First-principles data

| formula | symmetry | functional | result |
|---|---|---|---|
| tetragonal Ca1 In2 Pd2 | P4/nmm | r2SCAN meta-GGA | average Bader volume per Ca atom 15.6 Å3; average Bader volume per Pd atom 25.7 Å3; average Bader volume per In atom 22.9 Å3 |
| MoCo2Pt | I-4m2 | r2SCAN meta-GGA | average Bader volume per Mo atom 12.9 Å3; average Bader volume per Co atom 10.9 Å3; average Bader volume per Pt atom 17.5 Å3 |
| hexagonal Pd3 Zr7 | P63mc | r2SCAN meta-GGA | average Bader volume per Zr atom 18.8 Å3; average Bader volume per Pd atom 27.2 Å3 |
| hexagonal Cu1 Ho1 Pb1 | P63mc | r2SCAN meta-GGA | average Bader volume per Ho atom 17.4 Å3; average Bader volume per Cu atom 18.1 Å3; average Bader volume per Pb atom 30.4 Å3 |
| monoclinic Ni2 Rh2 Ti3 | C2/m | r2SCAN meta-GGA | average Bader volume per Ti atom 9.7 Å3; average Bader volume per Ni atom 14.3 Å3; average Bader volume per Rh atom 18.9 Å3 |
| Ce6Pd6P17 | I-43m | r2SCAN meta-GGA | average Bader volume per Ce atom 21.1 Å3; average Bader volume per Pd atom 19.3 Å3; average Bader volume per P atom 18.9 Å3 |
| Rb2CoV2O7 | P-421m | r2SCAN+U | average Bader volume per Rb atom 26.1 Å3; average Bader volume per Co atom 12.1 Å3; average Bader volume per V atom 7.8 Å3; average Bader volume per O atom 18.2 Å3 |
| cubic P3 Sc3 Zr1 | P213 | r2SCAN meta-GGA | average Bader volume per Sc atom 11.1 Å3; average Bader volume per Zr atom 15.1 Å3; average Bader volume per P atom 25.4 Å3 |
| orthorhombic Pt1 Rh2 | Immm | r2SCAN meta-GGA | average Bader volume per Rh atom 13.6 Å3; average Bader volume per Pt atom 15.6 Å3 |
| tetragonal Ni1 Pt8 | I4/mmm | r2SCAN meta-GGA | average Bader volume per Ni atom 9.9 Å3; average Bader volume per Pt atom 15.8 Å3 |
| rhombohedral Ir1 Pt4 | R-3m | r2SCAN meta-GGA | average Bader volume per Ir atom 14.6 Å3; average Bader volume per Pt atom 15.2 Å3 |
| monoclinic La5 Pd2 Pt5 | C2/m | r2SCAN meta-GGA | average Bader volume per La atom 21.3 Å3; average Bader volume per Pd atom 21.4 Å3; average Bader volume per Pt atom 27.5 Å3 |
| tetragonal Cs1 Na2 P1 S4 | I-42m | r2SCAN+rVV10 | average Bader volume per Cs atom 36.2 Å3; average Bader volume per Na atom 10.9 Å3; average Bader volume per P atom 10.4 Å3; average Bader volume per S atom 36.2 Å3 |
| trigonal Ba3 Fe2 O8 Y1 | P-3m1 | r2SCAN+U | average Bader volume per Ba atom 24.4 Å3; average Bader volume per Y atom 11.8 Å3; average Bader volume per Fe atom 9.3 Å3; average Bader volume per O atom 15.9 Å3 |
| NaC4N3 | P-1 | r2SCAN meta-GGA | average Bader volume per Na atom 8.8 Å3; average Bader volume per C atom 10.2 Å3; average Bader volume per N atom 22.9 Å3 |
| tetragonal Ga1 Mg1 Mn1 O4 | P4122 | r2SCAN+U | average Bader volume per Mg atom 4.4 Å3; average Bader volume per Mn atom 7.7 Å3; average Bader volume per Ga atom 8.9 Å3; average Bader volume per O atom 12.9 Å3 |